At the RPBE + a Boltzmann size-effect model level, Ag (Fm-3m) (averaged over orientations, single crystal with fully diffuse surfaces) shows an electrical resistivity as a 5 nm thin film at 295 K of 9.40 μΩ-cm, an electrical resistivity as a 10 nm thin film at 295 K of 6.10 μΩ-cm, an electrical resistivity as a 20 nm thin film at 295 K of 4.24 μΩ-cm and an electrical resistivity as a 50 nm thin film at 295 K of 2.99 μΩ-cm.
According to r2SCAN + a Boltzmann size-effect model, Al3Ir (P6_3/mmc, hexagonal) (monocrystalline with (0001) top facet, current flow in the plane of that facet and normal to [11-20], zero surface specularity) (remark: not checked against measurements; its bulk resistivity comes from a calculation that missed its lab check; the lattice has imaginary phonons at 295 K in one or more functionals) has an electrical resistivity as a 5 nm thin film at 295 K of 69.0 μΩ-cm, an electrical resistivity as a 10 nm thin film at 295 K of 47.2 μΩ-cm and an electrical resistivity as a 20 nm thin film at 295 K of 35.1 μΩ-cm.
At the r2SCAN + a Boltzmann size-effect model level, B32 LiZn (monocrystalline with (110) top facet, current flow in the plane of that facet and normal to [1-10], zero surface specularity) (remark: not checked against measurements; its bulk resistivity comes from a calculation that missed its lab check) shows an electrical resistivity as a 5 nm thin film at 295 K of 14.2 μΩ-cm, an electrical resistivity as a 10 nm thin film at 295 K of 11.0 μΩ-cm and an electrical resistivity as a 20 nm thin film at 295 K of 9.16 μΩ-cm.
At the r2SCAN + a Boltzmann size-effect model level, AlB2-type MgB2 (P6/mmm, hexagonal) (monocrystalline with (10-11) top facet, current flow in the plane of that facet and normal to [-12-10], zero surface specularity) (remark: not checked against measurements; its bulk resistivity comes from a calculation that missed its lab check) shows an electrical resistivity as a 5 nm thin film at 295 K of 14.0 μΩ-cm, an electrical resistivity as a 10 nm thin film at 295 K of 10.4 μΩ-cm and an electrical resistivity as a 20 nm thin film at 295 K of 8.28 μΩ-cm.
According to PBEsol + a Boltzmann size-effect model, Pd2Si (P-62m, hexagonal) (monocrystalline, zero surface specularity, mean over crystallographic orientations) (remark: not checked against measurements; its bulk resistivity comes from a calculation that missed its lab check) has an electrical resistivity as a 5 nm thin film at 295 K of 39.5 μΩ-cm, an electrical resistivity as a 10 nm thin film at 295 K of 30.2 μΩ-cm, an electrical resistivity as a 20 nm thin film at 295 K of 25.2 μΩ-cm and an electrical resistivity as a 50 nm thin film at 295 K of 22.3 μΩ-cm.
According to r2SCAN + a Boltzmann size-effect model, L12 VRh3 (monocrystalline, zero surface specularity, mean over crystallographic orientations) (remark: not checked against measurements; its bulk resistivity comes from a calculation that missed its lab check) has an electrical resistivity as a 5 nm thin film at 295 K of 19.3 μΩ-cm, an electrical resistivity as a 10 nm thin film at 295 K of 14.9 μΩ-cm, an electrical resistivity as a 20 nm thin film at 295 K of 12.6 μΩ-cm and an electrical resistivity as a 50 nm thin film at 295 K of 11.1 μΩ-cm.
At the r2SCAN + a Boltzmann size-effect model level, Ni2Si (Pnma, orthorhombic) (monocrystalline with (110) top facet, current flow in the plane of that facet and normal to [1-10], zero surface specularity) (remark: not checked against measurements; its bulk resistivity comes from a calculation that missed its lab check) shows an electrical resistivity as a 5 nm thin film at 295 K of 32.7 μΩ-cm, an electrical resistivity as a 10 nm thin film at 295 K of 26.4 μΩ-cm and an electrical resistivity as a 20 nm thin film at 295 K of 23.2 μΩ-cm.
At the RPBE + a Boltzmann size-effect model level, Al2NiSc (Cmcm) (averaged over orientations, single crystal with fully diffuse surfaces) (remark: not checked against measurements; its bulk resistivity comes from a calculation that missed its lab check) shows an electrical resistivity as a 5 nm thin film at 295 K of 40.9 μΩ-cm, an electrical resistivity as a 10 nm thin film at 295 K of 31.5 μΩ-cm, an electrical resistivity as a 20 nm thin film at 295 K of 26.5 μΩ-cm and an electrical resistivity as a 50 nm thin film at 295 K of 23.7 μΩ-cm.
According to r2SCAN + a Boltzmann size-effect model, ScOs2 (P63/mmc) (averaged over orientations, single crystal with fully diffuse surfaces) (remark: not checked against measurements; its bulk resistivity comes from a calculation that missed its lab check; the mean free path is too short for Boltzmann transport to be reliable) has an electrical resistivity as a 5 nm thin film at 295 K of 95.9 μΩ-cm, an electrical resistivity as a 10 nm thin film at 295 K of 88.3 μΩ-cm, an electrical resistivity as a 20 nm thin film at 295 K of 84.8 μΩ-cm and an electrical resistivity as a 50 nm thin film at 295 K of 82.8 μΩ-cm.
At the PBEsol + a Boltzmann size-effect model level, C40 VSi2 (P6222) (averaged over orientations, single crystal with fully diffuse surfaces) (remark: not checked against measurements; its bulk resistivity comes from a calculation that missed its lab check) shows an electrical resistivity as a 5 nm thin film at 295 K of 69.0 μΩ-cm, an electrical resistivity as a 10 nm thin film at 295 K of 59.8 μΩ-cm, an electrical resistivity as a 20 nm thin film at 295 K of 55.3 μΩ-cm and an electrical resistivity as a 50 nm thin film at 295 K of 52.7 μΩ-cm.
At the r2SCAN + a Boltzmann size-effect model level, CrB-type VB (monocrystalline, zero surface specularity, mean over crystallographic orientations) (remark: not checked against measurements; its bulk resistivity comes from a calculation that missed its lab check) shows an electrical resistivity as a 5 nm thin film at 295 K of 23.3 μΩ-cm, an electrical resistivity as a 10 nm thin film at 295 K of 17.1 μΩ-cm, an electrical resistivity as a 20 nm thin film at 295 K of 13.6 μΩ-cm and an electrical resistivity as a 50 nm thin film at 295 K of 11.5 μΩ-cm.
At the r2SCAN + a Boltzmann size-effect model level, Li2IrIn (F-43m, cubic) (monocrystalline with (001) top facet, current flow in the plane of that facet and normal to [110], zero surface specularity) (remark: not checked against measurements; its bulk resistivity comes from a calculation that missed its lab check) shows an electrical resistivity as a 5 nm thin film at 295 K of 19.8 μΩ-cm, an electrical resistivity as a 10 nm thin film at 295 K of 14.3 μΩ-cm and an electrical resistivity as a 20 nm thin film at 295 K of 11.0 μΩ-cm.
According to RPBE + a Boltzmann size-effect model, anti-rutile Ti2N (monocrystalline, zero surface specularity, mean over crystallographic orientations) (remark: not checked against measurements; its bulk resistivity comes from a calculation that missed its lab check) has an electrical resistivity as a 5 nm thin film at 295 K of 46.7 μΩ-cm, an electrical resistivity as a 10 nm thin film at 295 K of 38.2 μΩ-cm, an electrical resistivity as a 20 nm thin film at 295 K of 34.0 μΩ-cm and an electrical resistivity as a 50 nm thin film at 295 K of 31.7 μΩ-cm.
At the r2SCAN + a Boltzmann size-effect model level, Cu2Al3 (P-3m1, trigonal) (monocrystalline with (10-11) top facet, current flow in the plane of that facet and normal to [-12-10], zero surface specularity) (remark: not checked against measurements; its bulk resistivity comes from a calculation that missed its lab check) shows an electrical resistivity as a 5 nm thin film at 295 K of 23.4 μΩ-cm, an electrical resistivity as a 10 nm thin film at 295 K of 15.4 μΩ-cm and an electrical resistivity as a 20 nm thin film at 295 K of 11.1 μΩ-cm.
According to r2SCAN + a Boltzmann size-effect model, CrB-type CaSi (Cmcm) ((110) top surface, current in that plane and perpendicular to [001], single crystal with fully diffuse surfaces) (remark: not checked against measurements; its bulk resistivity comes from a calculation that missed its lab check) has an electrical resistivity as a 5 nm thin film at 295 K of 116 μΩ-cm, an electrical resistivity as a 10 nm thin film at 295 K of 87.9 μΩ-cm and an electrical resistivity as a 20 nm thin film at 295 K of 73.5 μΩ-cm.
According to r2SCAN + a Boltzmann size-effect model, Ru (monocrystalline with (10-11) top facet, current flow in the plane of that facet and normal to [-12-10], zero surface specularity) has an electrical resistivity as a 5 nm thin film at 295 K of 10.9 μΩ-cm, an electrical resistivity as a 10 nm thin film at 295 K of 8.35 μΩ-cm and an electrical resistivity as a 20 nm thin film at 295 K of 7.03 μΩ-cm.
According to r2SCAN + a Boltzmann size-effect model, D022 Al3Ta (I4/mmm) ((110) top surface, current in that plane and perpendicular to [1-11], single crystal with fully diffuse surfaces, D022 structure) (remark: not checked against measurements; its bulk resistivity comes from a calculation that missed its lab check) has an electrical resistivity as a 5 nm thin film at 295 K of 77.5 μΩ-cm, an electrical resistivity as a 10 nm thin film at 295 K of 53.8 μΩ-cm and an electrical resistivity as a 20 nm thin film at 295 K of 39.9 μΩ-cm.
At the PBEsol + a Boltzmann size-effect model level, Ca2Pd3Ge (R-3m, rhombohedral) (monocrystalline, zero surface specularity, mean over crystallographic orientations) (remark: not checked against measurements; its bulk resistivity comes from a calculation that missed its lab check) shows an electrical resistivity as a 5 nm thin film at 295 K of 35.1 μΩ-cm, an electrical resistivity as a 10 nm thin film at 295 K of 25.2 μΩ-cm, an electrical resistivity as a 20 nm thin film at 295 K of 19.7 μΩ-cm and an electrical resistivity as a 50 nm thin film at 295 K of 16.3 μΩ-cm.
At the r2SCAN + a Boltzmann size-effect model level, Os (P63/mmc) ((11-20) top surface, current in that plane and perpendicular to [0001], single crystal with fully diffuse surfaces) shows an electrical resistivity as a 5 nm thin film at 295 K of 16.1 μΩ-cm, an electrical resistivity as a 10 nm thin film at 295 K of 12.1 μΩ-cm and an electrical resistivity as a 20 nm thin film at 295 K of 10.1 μΩ-cm.
At the r2SCAN + a Boltzmann size-effect model level, ε1-Cu3Ge (Pmmn) ((100) top surface, current along [001], single crystal with fully diffuse surfaces, with the a axis shorter than b) (remark: not checked against measurements; its bulk resistivity comes from a calculation that missed its lab check) shows an electrical resistivity as a 5 nm thin film at 295 K of 18.6 μΩ-cm, an electrical resistivity as a 10 nm thin film at 295 K of 14.2 μΩ-cm and an electrical resistivity as a 20 nm thin film at 295 K of 11.8 μΩ-cm.
According to r2SCAN + a Boltzmann size-effect model, TiNi2Cu (Pmmn, orthorhombic) (upper face (101), I parallel to the (101) plane and ⊥ [010], single grain, diffuse surfaces (p = 0), lattice parameters with a less than b) (remark: not checked against measurements; its bulk resistivity comes from a calculation that missed its lab check) has an electrical resistivity as a 5 nm thin film at 295 K of 35.9 μΩ-cm, an electrical resistivity as a 10 nm thin film at 295 K of 27.7 μΩ-cm and an electrical resistivity as a 20 nm thin film at 295 K of 23.5 μΩ-cm.
At the r2SCAN + SOC + a Boltzmann size-effect model level, HfCo2Si2 (I4/mmm, tetragonal) (monocrystalline, zero surface specularity, mean over crystallographic orientations) (remark: not checked against measurements; its bulk resistivity comes from a calculation that missed its lab check) shows an electrical resistivity as a 5 nm thin film at 295 K of 29.3 μΩ-cm, an electrical resistivity as a 10 nm thin film at 295 K of 22.2 μΩ-cm, an electrical resistivity as a 20 nm thin film at 295 K of 18.4 μΩ-cm and an electrical resistivity as a 50 nm thin film at 295 K of 16.1 μΩ-cm.
At the r2SCAN + a Boltzmann size-effect model level, 6R-CaSi2 (R-3m) ((0001) top surface, current in that plane and perpendicular to [11-20], single crystal with fully diffuse surfaces) (remark: not checked against measurements; its bulk resistivity comes from a calculation that missed its lab check) shows an electrical resistivity as a 5 nm thin film at 295 K of 42.8 μΩ-cm, an electrical resistivity as a 10 nm thin film at 295 K of 35.9 μΩ-cm and an electrical resistivity as a 20 nm thin film at 295 K of 31.9 μΩ-cm.
According to r2SCAN + a Boltzmann size-effect model, Al4Ca (I4/mmm, tetragonal) ((101) single crystal, transport along [010], fully diffuse surface scattering (p = 0)) (remark: not checked against measurements; its bulk resistivity comes from a calculation that missed its lab check) has an electrical resistivity as a 5 nm thin film at 295 K of 33.3 μΩ-cm, an electrical resistivity as a 10 nm thin film at 295 K of 25.6 μΩ-cm and an electrical resistivity as a 20 nm thin film at 295 K of 21.6 μΩ-cm.